According to r²SCAN, P-site-doped GaP (F-43m) with 3.9×10²⁰ C atoms per cm³ (1.56% of that sublattice) (periodic dopants in charge state q = 0, undoped lattice parameters from r2SCAN, w/o SOC) (remark: not checked against measurements) has an EF depth below EV (undoped host in the RBA, same hole density p) of 0.137 eV and a rigid-band density of states at the Fermi level of the undoped host at the same hole concentration of 4.3e+21 per eV per cm³.